crystal, symmetry, functional, electrons' distance to the next band at their edge [eV], "holes' least distance to the next band, among the states near their edge [eV]", hole mass in the lightest direction [mₑ], hole mass in the heaviest direction [mₑ], distance from the holes' edge to the other spin's [eV], holes' distance to the next band at their edge [eV]
BiIrSe, P213, r²SCAN, 0.04, 0.25, 0.41, 0.41, 0.00, 0.55